## a single Os adatom on monolayer MoTe2
transition-state theory on HSE06//r²SCAN+rVV10 with r²SCAN+rVV10's prefactor results
remark: the same calculation in r2SCAN+rVV10 missed its lab check on barriers; the adatom is metastable, as it's lower once it enters or rearranges the surface
single-path hopping rate in the most favorable direction at 25 °C: 1.3e-10 s⁻¹
single-path hopping rate in the most favorable direction at 100 °C: 4.7e-06 s⁻¹
single-path hopping rate in the most favorable direction at 250 °C: 0.76 s⁻¹
single-path hopping rate in the most favorable direction at 400 °C: 590 s⁻¹

## Si vacancy near the interface of a HfO2/SiO2 stack on Si(110), site coordinated to 4 Si in the Si layer, 4.4 Å below its upper (110) interface with SiO2 (interface 1)
HSE06 results
remark: one site in one model; a nearby site is lower; a lower state of another sort isn't counted; this method missed its lab check
effective U for charge state +1: 0.18 eV
effective U for charge state 0: 0.71 eV
effective U for charge state -1: 0.17 eV